Computed values

compound  symmetry  case  method  result
PbSiGe2  R3m  -  PBEsol  lattice constant a 4.168 Å; lattice constant c 20.77 Å; density 6.066 g/cm³; mean distance to the nearest neighbour 2.484 Å; shortest distance between two atoms 2.392 Å
Au$_{2}$Cu  P$\bar{3}$m1  substitutional Zn impurity at the Cu site (ZnCu), 1 out of 9  PBE  substitution energy -0.50 eV